First-principles data

RbOH in Cmc21 | r2SCAN | average atomic basin volume of rubidium from Bader analysis 25.8 Å3 | average atomic basin volume of oxygen from Bader analysis 19.1 Å3 | average atomic basin volume of hydrogen from Bader analysis 2.2 Å3
BaMgB2O5 in P2_1/c | r2SCAN | VB1–VB2 splitting 0.00 eV